{"compound": "gaseous GaOCl⁻", "system": "doublet, anion of: chlorooxogallium", "method": "ωB97X-D3(BJ)", "Hirshfeld charge on Ga [e]": 0.08, "Hirshfeld charge on O [e]": -0.65, "Hirshfeld charge on Cl [e]": -0.43, "unpaired spin population on gallium from Hirshfeld analysis": 0.57, "unpaired spin population on oxygen from Hirshfeld analysis": 0.30, "unpaired spin population on chlorine from Hirshfeld analysis": 0.13}
{"compound": "gaseous GaHCl", "system": "name: chlorohydridogallium", "method": "ωB97X-D3(BJ)", "Hirshfeld charge on Ga [e]": 0.34, "Hirshfeld charge on H [e]": -0.10, "Hirshfeld charge on Cl [e]": -0.24, "unpaired spin population on gallium from Hirshfeld analysis": 0.72, "unpaired spin population on hydrogen from Hirshfeld analysis": 0.17, "unpaired spin population on chlorine from Hirshfeld analysis": 0.11}
{"compound": "gaseous GaMe2(OSiH3)⁻", "system": "doublet, anion of: dimethyl(siloxo)gallium", "method": "ωB97X-D3(BJ)", "Hirshfeld charge on Ga [e]": 0.15, "charge per CH3 ligand (Hirshfeld) [e]": -0.31, "Hirshfeld charge on the siloxo ligand [e]": -0.53, "unpaired spin population on gallium from Hirshfeld analysis": 0.72, "Hirshfeld spin population per CH3 ligand": 0.1, "Hirshfeld spin population on the siloxo ligand": 0.07}
{"compound": "gaseous Ga(EtCp)Me⁻", "system": "singlet, rearranged, anion of: (ethylcyclopentadienyl)(methyl)gallium", "method": "ωB97X-D3(BJ)", "Hirshfeld charge on Ga [e]": 0.03}
{"compound": "gaseous GaH(NH2)2⁻", "system": "doublet, anion of: diamidohydridogallium", "method": "ωB97X-D3(BJ)", "remark": "the ion is at best metastable", "Hirshfeld charge on Ga [e]": -0.07, "Hirshfeld atomic charge of the terminal H on the Ga centre [e]": -0.21, "Hirshfeld q(NH2) per ligand [e]": -0.36, "unpaired spin population on gallium from Hirshfeld analysis": 0.72, "Hirshfeld atomic spin population of the lone hydrogen atom on the central gallium": 0.07, "Hirshfeld spin population of each amido (NH₂) group": 0.11}
{"compound": "gaseous Ga(NH2)3⁻", "system": "doublet, anion of: triamidogallium", "method": "ωB97X-D3(BJ)", "remark": "the ion is at best metastable", "Hirshfeld charge on Ga [e]": 0.06, "Hirshfeld q(NH2) per ligand [e]": -0.35, "unpaired spin population on gallium from Hirshfeld analysis": 0.68, "Hirshfeld spin population of each amido (NH₂) group": 0.11}
{"compound": "gaseous Ga(OH2)", "system": "name: aquagallium", "method": "ωB97X-D3(BJ)", "Hirshfeld charge on Ga [e]": -0.14, "Hirshfeld charge on the aqua ligand [e]": 0.14, "unpaired spin population on gallium from Hirshfeld analysis": 0.96, "Hirshfeld spin population on the aqua ligand": 0.04}
{"compound": "gaseous GaCl3(PMe3)⁻", "system": "doublet, anion of: trichloro(trimethylphosphine)gallium", "method": "ωB97X-D3(BJ)", "Hirshfeld charge on Ga [e]": 0.14, "Hirshfeld (stockholder) charge of each Cl atom [e]": -0.41, "Hirshfeld charge on the trimethylphosphine ligand [e]": 0.10, "unpaired spin population on gallium from Hirshfeld analysis": 0.58, "Hirshfeld spin population per Cl atom": 0.13, "Hirshfeld α − β electron population of the P(CH₃)₃ ligand": 0.02}
{"compound": "gaseous GaMe2(OSiH3)⁺", "system": "doublet, cation of: dimethyl(siloxo)gallium", "method": "ωB97X-D3(BJ)", "Hirshfeld charge on Ga [e]": 0.76, "least positive Hirshfeld group charge among the methyl ligands [e]": 0.09, "Hirshfeld charge per methyl ligand (most positive value) [e]": 0.28, "Hirshfeld charge on the siloxo ligand [e]": -0.12, "unpaired spin population on gallium from Hirshfeld analysis": 0.12, "lowest methyl ligand spin population (Hirshfeld)": 0.12}
{"compound": "gaseous Ga(SH)", "system": "name: (sulfanyl)gallium", "method": "ωB97X-D3(BJ)", "Hirshfeld charge on Ga [e]": 0.24, "net Hirshfeld charge on the hydrosulfide ligand [e]": -0.24}
{"compound": "gaseous GaMe3(OMe2)⁺", "system": "doublet, cation of: (dimethyl ether)trimethylgallium", "method": "ωB97X-D3(BJ)", "Hirshfeld charge on Ga [e]": 0.54, "least positive Hirshfeld group charge among the methyl ligands [e]": -0.06, "Hirshfeld charge per methyl ligand (most positive value) [e]": 0.21, "Hirshfeld charge on the dimethyl ether ligand [e]": 0.36, "unpaired spin population on gallium from Hirshfeld analysis": 0.12, "lowest methyl ligand spin population (Hirshfeld)": 0.05}
{"compound": "gaseous GaMe(NEt2)⁺", "system": "singlet, cation of: (diethylamido)(methyl)gallium", "method": "ωB97X-D3(BJ)", "Hirshfeld charge on Ga [e]": 0.71, "net Hirshfeld charge on the Me ligand [e]": 0.06, "diethylamido (NEt2) Hirshfeld group charge [e]": 0.23}
{"compound": "gaseous GaMe(NMe2)2⁻", "system": "doublet, anion of: bis(dimethylamido)(methyl)gallium", "method": "ωB97X-D3(BJ)", "remark": "the ion is at best metastable", "Hirshfeld charge on Ga [e]": 0.15, "net Hirshfeld charge on the Me ligand [e]": -0.31, "q_Hirshfeld per NMe2 ligand [e]": -0.42, "unpaired spin population on gallium from Hirshfeld analysis": 0.65, "methyl Hirshfeld spin population": 0.10, "Hirshfeld spin population of each N(CH₃)₂ group": 0.12}
{"compound": "gaseous GaMe2Br", "system": "name: bromodimethylgallium", "method": "ωB97X-D3(BJ)", "Hirshfeld charge on Ga [e]": 0.51, "charge per CH3 ligand (Hirshfeld) [e]": -0.13, "Hirshfeld charge on Br [e]": -0.25}
{"compound": "gaseous GaH2Ph", "system": "name: dihydrido(phenyl)gallium", "method": "ωB97X-D3(BJ)", "Hirshfeld charge on Ga [e]": 0.42, "charge from Hirshfeld population analysis on each terminal H bound to the central Ga [e]": -0.14, "Hirshfeld charge on the phenyl ligand [e]": -0.15}
{"compound": "gaseous GaMe(OH)", "system": "name: hydroxo(methyl)gallium", "method": "ωB97X-D3(BJ)", "Hirshfeld charge on Ga [e]": 0.37, "net Hirshfeld charge on the Me ligand [e]": -0.12, "total Hirshfeld charge on the hydroxido ligand [e]": -0.26, "unpaired spin population on gallium from Hirshfeld analysis": 0.70, "methyl Hirshfeld spin population": 0.19, "Hirshfeld spin population of the OH ligand": 0.10}